cubic Ho3In (#221) by r²SCAN (remark: 4f levels left out) => calculated band gap 0.00 eV
cubic Li3WAl4 (#229) by r²SCAN => resistivity at 300 K of a square wire 8 nm wide in r2SCAN 41.8 μΩ cm
orthorhombic Zr3As2 (#62) by r²SCAN => density 6.96 g/cm³, energy above competing phases -20 meV/atom, cohesive energy 5.76 eV/atom, states at Fermi level 0.52 per eV per atom
tetragonal Cs3MgI5 (#140) by r²SCAN+rVV10 => energy of formation -1.62 eV per atom
hexagonal hafnium monoxide (#189) by r²SCAN => calculated band gap 0.00 eV
tetragonal AcOsSi3 (#107) by r²SCAN => energy of formation -0.58 eV per atom
hexagonal Zr5Ge3 (#193) by r²SCAN => net moment 0.00 μB per atom
orthorhombic AgSbI4 (#63) by HSE06 => calculated least direct gap 1.81 eV
orthorhombic IrSbSe (#31) by HSE06 => calculated band gap 0.86 eV
rhombohedral KNa(IO3)2 (#146) by HSE06 => calculated least direct gap 4.22 eV
orthorhombic K2PdH2 (#43) by r²SCAN with spin-orbit coupling => band gap with spin-orbit coupling in r2SCAN 1.78 eV
orthorhombic Rb2PdAs2 (#63) by r²SCAN => electronic permittivity 6.90
trigonal Y2Se (#164) by r²SCAN => net moment 0.00 μB per atom
rhombohedral Ag2IrNbS4 (#160) by r²SCAN => calculated least direct gap 1.04 eV
rhombohedral Li3Ir2 (#166) by r²SCAN => volume 14.0 Å³ per atom
tetragonal Sc2TiIr5B2 (#127) by r²SCAN => volume 13.6 Å³ per atom